Simulation summary

formula & symmetry & system & theory & work function Φ [eV] \\
\hline
Zr4GaC2 & P6_3/mmc & (10-10)-oriented surface & r2SCAN+rVV10 & 3.27 \\
RbCu4Se3 & P4/mmm & (102)-oriented surface & r2SCAN & 4.43 \\
TlCu4Se3 & P4/mmm & (102)-oriented surface & r2SCAN & 4.88 \\
Lu3Tl & P6_3/mmc & (20-21)-oriented surface & r2SCAN & 3.51 \\
BaAu2Bi2 & P2_1/m & (11-2)-oriented surface & r2SCAN & 3.72 \\
Co3Ni & P63/mmc & (30-31) surface & r2SCAN & 4.75 \\
Hf3Os & Immm & (112)-oriented surface & r2SCAN & 4.22 \\
Hf2Ir6H & Fm-3m & (111) surface & r2SCAN & 4.93 \\
W11Al4 & P-1 & (100) surface & r2SCAN & 4.24 \\
YCo2B2 & I4/mmm & (001)-oriented surface, without spin polarization & r2SCAN & 2.17 \\
Sc2Hf3N5 & C2/m & (31-2) surface & r2SCAN & 1.85 \\
NiAsO3 & P-31m & (0001)-oriented surface & r2SCAN+U & 5.89 \\